Simulation summary

With r2SCAN meta-GGA, we obtain for an In atom (bonded to 6 O; 3.55 Å from the defect) at an O vacancy holding one H (charge +1; as H on metal; the missing O was bonded to 3 In; nearest metals In at 2.0 Å, In at 2.0 Å, In at 2.2 Å, Zn at 3.3 Å and In at 3.6 Å) in amorphous ternary oxide containing indium and zinc in a mole ratio of 5 to 1 (remark: such values missed their lab check, which had only other elements; a learned potential made the glass) a ¹¹⁵In NQCC (C_Q) of -282 MHz and an electric-field-gradient (EFG) asymmetry η of 0.83.
With LAK on r²SCAN geometries, we obtain for an In atom (bonded to 6 O at 2.08 to 2.41 Å) in amorphous ternary oxide containing indium and zinc in a mole ratio of 2 to 1 (pristine, quenched model 4) (remark: such values missed their lab check, which had only other elements; a learned potential made the glass) a ¹¹⁵In NQCC (C_Q) of 232 MHz.